Computed values

We ran DFT (r2SCAN) on the (101) surface of Ce2MnSe4 (P21) (remark: perhaps lowered by a distortion) and found that its surface energy γ is 0.4 J m⁻². We ran DFT (r2SCAN) on the (110) surface of LiVCoGe (F-43m) and found that its surface energy γ is 1.0 J m⁻². When the (10$\bar{1}$7) surface plane of Mn-Rh-Pt compound Mn$_5$Rh$_4$Pt (R$\bar{3}$m, rhombohedral) is calculated with DFT (r2SCAN), the surface energy γ is 2.1 J m⁻². When the (132) surface plane of Gd-Ti-Fe compound GdTi$_4$Fe$_5$ (P4/m, tetragonal) is calculated with DFT (r2SCAN), the surface energy γ is 1.9 J m⁻². When the (001) surface of Fe32AsSe8S23 (Cm) is calculated with DFT (r2SCAN), the surface energy γ is 0.0 J m⁻². We ran DFT (r2SCAN) on the (331) surface plane of Cs$_2$MgGe$_4$ (cesium magnesium germanide) (F$\bar{4}$3m, cubic) (remark: may be polar) and found that its surface energy γ is 0.4 J m⁻². We ran r2SCAN+rVV10 on the (11$\bar{2}$0) surface plane of YZn$_2$AlSe$_5$ (yttrium zinc aluminum selenide) (R3m, rhombohedral) and found that its surface energy γ is 0.6 J m⁻². When B$_6$Sb (02$\bar{2}$1) (R$\bar{3}$m, rhombohedral) is calculated with r2SCAN+rVV10, the surface energy γ is 2.4 J m⁻². When the (100) surface plane of Ti-Mn-Fe compound Ti$_4$Mn$_3$Fe (Im$\bar{3}$m, cubic) is calculated with DFT (r2SCAN), the surface energy γ is 1.8 J m⁻². When the (12-30) surface of Nd3Tb3CrBiTe (P-6) is calculated with DFT (r2SCAN), the surface energy γ is 0.9 J m⁻². We ran DFT (r2SCAN) on K$_4$CdAsP (101) (I4mm, tetragonal) (remark: perhaps lowered by a distortion) and found that its surface energy γ is 0.2 J m⁻². We ran DFT (r2SCAN) on the (100) surface plane of Ti-Nb-Sn compound Ti$_4$Nb$_3$Sn (Im$\bar{3}$m, cubic) and found that its surface energy γ is 2.0 J m⁻². We ran DFT (r2SCAN) on SrCaScRuO$_6$ (11$\bar{2}$) (P2$_1$, monoclinic) and found that its surface energy γ is 1.4 J m⁻². We ran DFT (r2SCAN) on the (001) surface plane of CaCuN (calcium copper nitride) (P4$_2$/mmc, tetragonal) (remark: may be polar) and found that its surface energy γ is 1.9 J m⁻². We ran r2SCAN+D4 on the (100) surface plane of Li-Cd-Bi compound LiCdBi (F$\bar{4}$3m, cubic) and found that its surface energy γ is 0.5 J m⁻². We ran r2SCAN+rVV10 on the (310) surface plane of Cs$_2$BaSnTe$_4$ (cesium barium tin telluride) (I$\bar{4}$2m, tetragonal) (remark: may be polar) and found that its surface energy γ is 0.4 J m⁻². When dicopper trioxide (001) (Fdd2, orthorhombic) is calculated with DFT (r2SCAN) (remark: may be polar), the surface energy γ is 0.9 J m⁻². We ran r2SCAN+rVV10 on the (02-1) surface of CuCdNb4Br4F24 (P-1) and found that its surface energy γ is 0.1 J m⁻². We ran DFT (r2SCAN) on the (001) surface of LiScO2 (I41/amd) and found that its surface energy γ is 1.0 J m⁻². We ran DFT (r2SCAN) on the (101) surface plane of Ti-Mo-Co-Al compound Ti$_2$MoCo$_4$Al (P4/mmm, tetragonal) and found that its surface energy γ is 2.7 J m⁻². We ran DFT (r2SCAN) on the (01$\bar{1}$1) surface plane of Al$_3$VO$_7$ (aluminum vanadium oxide) (R3m, rhombohedral) (remark: may be polar) and found that its surface energy γ is 1.4 J m⁻². When the (011) surface plane of Mn$_5$Fe$_5$Si$_6$ (manganese iron silicide) (Amm2, orthorhombic) is calculated with DFT (r2SCAN), the surface energy γ is 2.0 J m⁻². We ran DFT (r2SCAN) on ordered CdCr$_2$Te$_{0.5}$S$_{3.5}$ (01$\bar{1}$2) (R3m, rhombohedral) (remark: may be polar) and found that its surface energy γ is 0.8 J m⁻². We ran DFT (r2SCAN) on the (01$\bar{1}$2) surface plane of BiGaO$_3$ (bismuth gallium oxide) (P3$_1$, trigonal) (remark: perhaps lowered by a distortion) and found that its surface energy γ is 1.1 J m⁻².